We ran DD-r2SCAN + one-dimensional multiphonon theory with HSE06 coupling on Se on O's site in monoclinic HfO2 in P21/c (on the O site with 3 Hf neighbours at a mean 2.08 Å, net spin 0 μB at charge +4 and 1 μB at charge +3, in a metastable form at charge +4) (remark: it has rearranged away from the named sites; one charge is never the lowest (negative U); the host also self-traps holes; the repulsion is overstated; such values missed their lab check badly, and real capture can be far faster) and found that its direct multiphonon capture cross-section at 300 K (hole capture at charge +3) is 1.2e-21 cm².

When the P_{Si}-H_{i} complex in beta-N4Si3 in P63/m (spin state with total moment 0 μB for defect charge +2 and 1 μB for defect charge +1, metastable form of the defect at charge +1) is calculated with HSE06 + one-dimensional multiphonon theory (remark: one charge is never the lowest (negative U); the pair isn't bound at some charges; from an extrapolated curve; near or past the s-wave limit, so it only shows fast capture; such values missed their lab check badly, and real capture can be far faster), the direct multiphonon capture cross-section at 300 K (electron capture at charge +2) is 9.3e-13 cm², the direct multiphonon capture cross-section at 150 K (electron capture at charge +2) is 1.6e-12 cm², the direct multiphonon capture cross-section at 450 K (electron capture at charge +2) is 7.7e-13 cm², the direct multiphonon capture coefficient at 300 K (electron capture at charge +2) is 1.3e-05 cm³/s and the activation energy of the capture cross-section near 300 K (electron capture at charge +2) is -0.02 eV.

When Rh on Ga's site in wurtzite GaN in P63mc (net spin 2 μB at charge 0 and 3 μB at charge -1) is calculated with DD-r2SCAN + one-dimensional multiphonon theory with HSE06 coupling (remark: such values missed their lab check badly, and real capture can be far faster), the direct multiphonon capture cross-section at 300 K (electron capture at charge 0) is 1.2e-18 cm².

When Ir_{i} in c-Si (total magnetic moment 0 μB for q = +1 and 1 μB for q = 0) is calculated with DD-r2SCAN + one-dimensional multiphonon theory with HSE06 coupling (remark: the spin is unsure; from an extrapolated curve; such values missed their lab check badly, and real capture can be far faster), the direct multiphonon capture cross-section at 300 K (hole capture at charge 0) is 7.6e-15 cm².

When interstitial Si in 4H-SiC in P63mc (net spin 1 μB at charge +1 and 0 μB at charge 0) is calculated with r2SCAN + one-dimensional multiphonon theory with HSE06 coupling (remark: a lower state was found; one charge is never the lowest (negative U); from an extrapolated curve; other routes probably dominate; such values missed their lab check badly, and real capture can be far faster), the direct multiphonon capture cross-section at 300 K (hole capture at charge 0) is 6.7e-21 cm².

We ran HSE06 + one-dimensional multiphonon theory on V_{Zn} in indium gallium zinc oxide InGaZnO4 in P2/m (ordered cations, spin moment of 1 μB in the +1 charge state and 0 μB in the 0 charge state) (remark: one charge is never the lowest (negative U); the carrier changes its orbital on the way; from an extrapolated curve; such values missed their lab check badly, and real capture can be far faster) and found that its direct multiphonon capture cross-section at 300 K (hole capture at charge 0) is 1.6e-14 cm², its direct multiphonon capture cross-section at 150 K (hole capture at charge 0) is 2.6e-14 cm², its direct multiphonon capture cross-section at 450 K (hole capture at charge 0) is 1.1e-14 cm², its direct multiphonon capture coefficient at 300 K (hole capture at charge 0) is 1.3e-07 cm³/s and its activation energy of the capture cross-section near 300 K (hole capture at charge 0) is -0.02 eV.